DFT results

* a Si dangling bond (backed by three O) near the interface of SiO2 on Si0.5Ge0.5(001) strained to Si, 3.6 Å into the amorphous SiO2 from interface 2, total charge 0, reaction: Si-H + H2O → Si-OH + H2: HSE06 (remark: one path at one site in one model; an end point may not be fully relaxed; the products have a lower arrangement; not checked against measurements) energy of the final state relative to the neutral passivated site alone and H2O in the gas -0.50 eV